Calculated properties

DFT-HSE06 gives P on S's site in wurtzite CdS (P63mc) a PL band width W(300 K) for electron capture by the 0 state of 0.36 eV.